{"formula": "PdNb2S6", "sg": "C2/m, No. 12", "case": "2D sheet, 1 layer thick", "xc": "DFT (LDA)", "DOS within ~0.2 eV of E_F [states/eV per atom]": 0.169}
{"formula": "TiNbMo2(010) surface", "sg": "Imm2, No. 44", "case": "6.6-Å-thick slab", "xc": "DFT (LDA)", "DOS within ~0.2 eV of E_F [states/eV per atom]": 1.302}
{"formula": "VHfS4", "sg": "P2/m, No. 10", "case": "2D sheet, 1 layer thick", "xc": "PBE+D3(BJ)", "DOS within ~0.2 eV of E_F [states/eV per atom]": 0.456, "spin polarization near the Fermi level [%]": 91.31, "maximum local spin moment [μB]": 1.029}
{"formula": "ZrN (zirconium mononitride)", "case": "(10-10) surface slab, around 8 angstroms thick, outermost zirconium swapped out for tantalum", "xc": "DFT (PBE)", "DOS within ~0.2 eV of E_F [states/eV per atom]": 0.322}
{"formula": "PtNiSi2", "sg": "Pmc2_1, No. 26", "xc": "DFT (PBE)", "DOS within ~0.2 eV of E_F [states/eV per atom]": 0.229}
{"formula": "L12-ordered CoPd3(111) surface", "case": "6.7-Å-thick slab", "xc": "DFT (PBE)", "DOS within ~0.2 eV of E_F [states/eV per atom]": 1.440, "spin polarization near the Fermi level [%]": -70.74, "maximum local spin moment [μB]": 2.159}
{"formula": "NiAs-type VP", "sg": "P63/mmc", "xc": "DFT (r2SCAN)", "DOS within ~0.2 eV of E_F [states/eV per atom]": 0.619}
{"formula": "zinc blende indium bismuthide", "xc": "revPBE", "remark": "doubtful", "DOS within ~0.2 eV of E_F [states/eV per atom]": 0.077}
{"formula": "ordered Hf0.5Ti0.5Te5", "sg": "Amm2, No. 38", "case": "2D sheet, 1 layer thick", "xc": "DFT (PBE)", "remark": "doubtful", "DOS within ~0.2 eV of E_F [states/eV per atom]": 0.068}
{"formula": "CoCu2", "sg": "C2/m, No. 12", "xc": "DFT (PBE)", "DOS within ~0.2 eV of E_F [states/eV per atom]": 0.814, "spin polarization near the Fermi level [%]": -56.24, "maximum local spin moment [μB]": 1.459}
{"formula": "δ-Al3Ni2(0001) surface", "sg": "P-3m1, No. 164", "case": "4.9-Å-thick slab", "xc": "DFT (PBEsol)", "DOS within ~0.2 eV of E_F [states/eV per atom]": 0.341}
{"formula": "Cu3SbSe4(100) surface", "sg": "I-42m, No. 121", "case": "8.6-Å-thick slab", "xc": "DFT (PBE)", "DOS within ~0.2 eV of E_F [states/eV per atom]": 0.710}
{"formula": "rutile molybdenum dioxide(001) surface", "sg": "P4_2/mnm, No. 136", "case": "6.7-Å-thick slab", "xc": "DFT (r2SCAN)", "DOS within ~0.2 eV of E_F [states/eV per atom]": 0.205}
{"formula": "AlBNP", "sg": "Cm, No. 8", "xc": "DFT (LDA)", "DOS within ~0.2 eV of E_F [states/eV per atom]": 0.130}
{"formula": "stage-1 LiC6(10-10) surface", "case": "11.2-Å-thick slab", "xc": "WC", "DOS within ~0.2 eV of E_F [states/eV per atom]": 0.281}
{"formula": "MoRu3(0001) surface", "sg": "P6_3/mmc, No. 194", "case": "8.6-Å-thick slab", "xc": "DFT (PBEsol)", "DOS within ~0.2 eV of E_F [states/eV per atom]": 0.956}